| Compound | Symmetry | System | Method | Remark | Result | lab value |
|---|---|---|---|---|---|---|
| ordered Cd₀.₂₅Hg₀.₇₅Se₀.₂₅Te₀.₇₅ | Amm2 | Bi at the Hg position (next to 1 Se and 3 Te), 1 in 12 | vdW-DF2 | - | computed gap between filled and empty levels 0.000 eV | - |
| intermetallic GdCu₂In | - | (110)-oriented slab, about 9 Å thick | hybrid DFT (HSE06) | - | density of states within about 0.2 eV of the Fermi level 0.453 states/eV per atom; spin polarisation near the Fermi level -7.20 %; largest spin moment on one atom 7.169 μB | - |
| strontium copper nickel fluoride (SrCuNiF₆) | C2 | (100) facet, 5.4 Å film | HISS | - | largest spin moment on one atom 1.773 μB | - |
| ordered PdNiSn₀.₅Ge₀.₅ | P1̄ | - | hybrid DFT (HSE06) | - | computed band gap 0.00 eV | - |
| Ca2Al3 | Fdd2 | (100) surface, 12.7 Å film | hybrid DFT (HSE06) | - | work function 3.07 eV | - |
| intermetallic Sr₃PdGa₃ | P1̄ | - | hybrid DFT (HSE06) | - | density of states within about 0.4 eV of the Fermi level 0.566 states/eV per atom | - |
| Ti₂MoC₂Si | P6̄m2 | - | BEEF-vdW | - | density of states within about 0.4 eV of the Fermi level 0.432 states/eV per atom | - |
| scandium indium aluminum nitride (Sc₂InAl₃N₆) | Pmm2 | Hg at the Al position (site 3 of 3), 1 in 12 | PET-OMat-S+D3(BJ) (machine-learned potential) | - | substitution energy 7.11 eV | - |
| 2H-BaNiO₃ | - | Ga at the Ni position, 1 in 6 | WC | doubtful: it includes the strain energy of another functional's geometry | substitution energy -1.02 eV | - |
| Cs2GeSeTe | P21/m | (010) surface, 6.6 Å film | SevenNet-0 (machine-learned potential) | - | surface energy 0.12 J/m2 | - |
| intermetallic Ti₃Ir₄In | P4/mmm | - | r2SCAN+SOC | - | density of states within about 0.4 eV of the Fermi level 0.592 states/eV per atom | - |
| intermetallic YbPb₃ | Pm3̄m | (111) facet, 5.6 Å film | DFT (PBEsol) | - | work function 3.57 eV | - |
| PtBi2 | Pnnm | (100) surface, 11.2 Å film | HISS+SOC | - | density of states within about 0.2 eV of the Fermi level 0.377 states/eV per atom | - |
| In7Al | Fm-3m | - | hybrid DFT (HSE06) | doubtful | density of states within about 0.4 eV of the Fermi level 0.539 states/eV per atom | - |
| cesium tin oxide (Cs₂Sn₂O₃) | R3̄m | Ba at the Cs position (site 2 of 2), 25% Ba | TPSS | - | computed widest gap near the Fermi level 0.714 eV; computed gap between filled and empty levels 0.000 eV | - |
| intermetallic MgYAu₂ | P4/mmm | (110) facet, 7.2 Å film | HSE12s | - | work function 3.44 eV | - |
| ordered In₀.₂₅Ga₀.₇₅Sb | R3m | neutral In-on-Ga antisite defect (site 6 of 6), 48-atom cell, from the pure elements | hybrid DFT (HSE06) | doubtful: it includes the strain energy of another functional's geometry | formation energy 0.09 eV | - |
| intermetallic Ti₅Al₁₁ | Pmm2 | - | DFT (r2SCAN) | - | density of states within about 0.4 eV of the Fermi level 0.625 states/eV per atom | - |
| intermetallic Cr₃Pd₇ | C2/m | (100) facet, 13.5 Å film | DFT (r2SCAN) | not the ground state | net magnetic moment 1.10 μB/atom | - |
| ordered Ga₀.₂Al₀.₈N | I4/m | (110) facet, 9.1 Å film | r2SCAN+D4 | - | ionization energy 5.04 eV | - |
| indium telluride (InTe) | R3̄m | - | HSEsol | - | mean electron effective mass 0.10 m_e | InTe (tetragonal, I4/mcm): electron mass 0.09 m_e |
| Cd5ZnSe6 | P31m | (10-10) surface, 6.4 Å film | DFT (r2SCAN) | - | surface energy 0.36 J/m2 | - |
| cesium silver niobium sulfide (Cs₂AgNbS₄) | P1̄ | Pb at the Ag position, 1 in 4 | DFT-LDA | - | net spin moment of the cell 1.005 μB; largest spin moment on one atom 0.224 μB | - |
| InGaAl3P5 | Cm | neutral P vacancy (site 4 of 5), 30-atom cell, from the pure elements | DFT (PBEsol) | - | formation energy 4.03 eV | - |